Calculations on B on Si's site next to S on O's site in alpha-quartz SiO2 (space group P3221) (in its lowest form at each charge) with DD-r2SCAN (remark: the supercell may bias an open shell's anisotropy; not checked against measurements) yield a formation energy sensitivity to equibiaxial tensile strain in the (001) plane for the defect with charge 0, ∂E_form/∂ε of -70 meV/%, a dE_f/dε for uniaxial stress ∥ [100] (ε > 0 in tension, q = 0, min. over orientations) of -84 meV/% and a strain sensitivity of the defect formation energy under [100] uniaxial tensile stress, signed maximum over orientations (q = 0) of 13 meV/%.
Calculations on the P–Mg complex (P_Si–Mg_Si) in β-Si3N4 (space group No. 176) (lowest-energy configuration for each charge state) with DD-r2SCAN (remark: the supercell may bias an open shell's anisotropy; not checked against measurements) yield a formation energy sensitivity to equibiaxial tensile strain in the (001) plane for the defect with charge 0, ∂E_form/∂ε of -157 meV/%, a dE_f/dε for uniaxial stress ∥ [100] (ε > 0 in tension, q = 0, min. over orientations) of -76 meV/% and a strain sensitivity of the defect formation energy under [100] uniaxial tensile stress, signed maximum over orientations (q = 0) of -11 meV/%.
With HSE06, we obtain for the Mg–F complex (Mg_Al–F_O) in rhombohedral LaAlO3 (lowest-energy configuration for each charge state) (remark: rough, as the host's stress is far from linear; the supercell may bias an open shell's anisotropy; not checked against measurements) a strain derivative of the defect formation energy, dE_f/dε, for biaxial tension in the (001) plane, q = +2, EF at the VBM of -259 meV/%, a lowest slope of formation energy vs. tensile strain among defect orientations, uniaxial stress along [100], charge +2, Fermi level at the valence band maximum of -81 meV/% and a max ∂E_form/∂ε for [100] uniaxial stress, tension positive, maximum taken over orientations, charge state q = +2, εF = VBM of -30 meV/%.
Calculations on Tc on the Ge site in rutile GeO2 (space group No. 136) (lowest-energy configuration for each charge state) with r2SCAN (remark: the supercell may bias an open shell's anisotropy; not checked against measurements) yield a formation energy sensitivity to equibiaxial tensile strain in the (001) plane for the defect with charge 0, ∂E_form/∂ε of -77 meV/% and a dE_f/dε (uniaxial stress ∥ [100], tensile ε > 0, q = 0) of -20 meV/%.
Calculations on the Li–Fe complex (Li_Ga–Fe_Ga) in β-Ga2O3 (lowest-energy configuration for each charge state) with HSE06 (remark: the supercell may bias an open shell's anisotropy; not checked against measurements) yield a strain derivative of the defect formation energy, dE_f/dε, for biaxial tension in the (001) plane, q = -2, EF at the VBM of -78 meV/% and a formation energy strain slope, uniaxial tension ∥ [100], q = -2, EF − E_VBM = 0 of -18 meV/%.
With HSE06, we obtain for the N–Ga complex (N_O–Ga_Mg) in rock salt MgO (lowest-energy configuration for each charge state) (remark: the supercell may bias an open shell's anisotropy; not checked against measurements) a lower bound over defect orientations of the formation energy change per unit tensile biaxial strain in the (001) plane, charge +1, Fermi level at VBM of -46 meV/%, a biaxial strain coefficient of the defect formation energy ((001) plane, tensile positive), highest value over all orientations, charge state +1, Fermi energy at the valence-band edge of -23 meV/%, a lowest slope of formation energy vs. tensile strain among defect orientations, uniaxial stress along [110], charge +1, Fermi level at the valence band maximum of -55 meV/% and a max ∂E_form/∂ε for [110] uniaxial stress, tension positive, maximum taken over orientations, charge state q = +1, εF = VBM of 12 meV/%.
With HSEsol, we obtain for Sc on the Al site in sapphire (Al2O3) (lowest-energy configuration for each charge state) (remark: the supercell may bias an open shell's anisotropy; not checked against measurements) a strain derivative of the defect formation energy, dE_f/dε, for biaxial tension in the (001) plane, q = -1, EF at the VBM of -400 meV/%, a lowest slope of formation energy vs. tensile strain among defect orientations, uniaxial stress along [100], charge -1, Fermi level at the valence band maximum of -147 meV/% and a max ∂E_form/∂ε for [100] uniaxial stress, tension positive, maximum taken over orientations, charge state q = -1, εF = VBM of -130 meV/%.